Calculated properties

PBEsol+D3(BJ) run on RbLi2As (R-3m) finished: hole mass (harmonic mean over directions) = 0.318 m_e
SCAN run on HfAuAl (F-43m) finished: hole mass (harmonic mean over directions) = 1.015 m_e